Calculated properties

PBEsol gives In1 Mn1 Rh2 (space group P4/mmm) a formation energy of -0.26 eV per atom.